Simulation summary

Formula & Space group & Case & Functional & Remark & Result \\
\hline
Mg2CoCr3S8 & R-3m, rhombohedral & - & r²SCAN + spin-orbit coupling & - & orbital moments (spins along c, Cr) -0.016 μB; orbital moments (spins along a, Cr) -0.017 μB \\
Y3AlO & Cmcm, orthorhombic & - & r²SCAN & - & energy above hull 30 meV/atom; states at Fermi level 0.45 per eV per atom; unenhanced Sommerfeld coefficient 5.35 mJ/(mol K²) \\
eulytine-type Bi4Ge3O12 (110)/cubic LaAlO3 (110) heterojunction & - & - & r²SCAN+rVV10 with HSE06 band edges & this method missed its lab check & conduction offset (film less substrate) -1.11 eV \\
HgCdO2 & C2/m, monoclinic & Hg interstitial (Hg_i), in equilibrium with the phases into which the crystal would decompose & r²SCAN with HSE06 band edges & further charges may be stable; The perfect crystal gains by a distortion that a defect or a carrier set off in another calculation, so it is probably unstable at 0 K, and these numbers are for the undistorted form & formation energy with Fermi level in mid gap 2.24 eV \\